{"compound": "double perovskite WFeCa2O6", "space_group": "P2_1/c, No. 14", "method": "r2SCAN+U", "energy offset ΔE to the next same-spin valence band [eV]": 0.00}
{"compound": "HfTa2Nb2", "space_group": "R-3m", "method": "r2SCAN", "cell volume per atom [A^3/atom]": 18.7}